crystal; case; functional; remark; W 4f7/2 core-level binding energy relative to E_F (calibrated against one experimental peak) [eV]; W 4f7/2 BE shift from the substrate signal [eV]; W 4f7/2 XPS shift due to initial-state effects, measured from the substrate's own peak [eV]; final-state component of the W 4f7/2 CLS (referenced to the substrate line) [eV]
pristine tungsten (110) substrate; "surface W atom (bonded to H and 10 W; level with the adsorbate-free surface's top heavy atom; one of 2 alike) beside the adsorbed product of the step NMe2* → MeN=CH2* + H* (earlier: NMe2 is adsorbed alone), adsorbate coverage of 0.88 per nm²"; r2SCAN ΔSCF on r2SCAN+rVV10 geometries; "its lab check passed, but had no case like this; the product may have lower forms"; 31.20; -0.19; -0.07; -0.12